Computed values

HSE06 gives the Ge-Ge pair (Ge_{Zr}–Ge_{Zr}) in monoclinic ZrO2 (No. 14) (charge -1, spin 1/2, about C1 symmetry, nucleus: O with 1 Ge at 1.84 Å and 2 Zr at 2.07 to 2.15 Å, 1.84 Å from the atom with the most spin) (remark: this charge is never the stable one) an isotropic ¹⁷O hyperfine coupling a of -50.6 MHz, an axial ¹⁷O hyperfine coupling b (A∥ = a + 2b) of -13.8 MHz, a quadrupole coupling eQVzz/h of ¹⁷O of -3.81 MHz, a field-gradient asymmetry η of 0.36, a net spin on the atom (in its Voronoi cell) of 0.080 electrons and a net s spin on the atom (in its PAW sphere) of 0.006 electrons.
r2SCAN on HSE06 geometries predicts that the N-Y pair (N_{O}–Y_{Hf}) in monoclinic HfO2 (charge +3, spin 1/2, on the O site with 3 Hf at a mean 2.08 Å, about C1 symmetry, nucleus: O with 1 N at 1.34 Å, 2 Hf at 2.20 to 2.49 Å and 1 Y at 2.30 Å, 1.34 Å from the atom with the most spin) (remark: in a test radical the isotropic part was over 25% off the all-electron value) has an isotropic ¹⁷O hyperfine coupling a of -27.4 MHz and an axial ¹⁷O hyperfine coupling b (A∥ = a + 2b) of -29.7 MHz.
PBEsol on HSE06 geometries predicts that the Hf-Si pair (Hf_{Al}–Si_{Al}) in theta-Al2O3 (No. 12) (charge -1, spin 1/2, on the Al site with 4 O at a mean 1.77 Å and the Al site with 6 O at a mean 1.93 Å, about Cs symmetry, nucleus: O with 4 Al at 1.81 to 1.99 Å, 4.21 Å from the atom with the most spin, mean of 2 alike) has an isotropic ¹⁷O hyperfine coupling a of -23.9 MHz, an axial ¹⁷O hyperfine coupling b (A∥ = a + 2b) of -1.81 MHz, a quadrupole coupling eQVzz/h of ¹⁷O of -0.85 MHz and a net spin on the atom (in its Voronoi cell) of 0.020 electrons.